First-principles data

| crystal | space group | case | theory | result |
|---|---|---|---|---|
| Au1 Bi1 Rb2 | Cmcm, #63 | - | r²SCAN | heat of formation -0.52 eV/atom |
| ordered Ba₀.₇₅Ca₀.₂₅Se | P3m1, #156 | - | r²SCAN | magnetization M 0.00 Bohr magnetons per atom |
| lithium iron(III) oxide | I4̄2d, #122 | transition: Néel | r2SCAN+U fit to orders, mean field | molecular-field Néel point (fit to ordered spin states) 1109 K |
| Au1 La1 | Pm3̄m, #221 | - | GGA-PBE | volume 27.1 A^3/atom |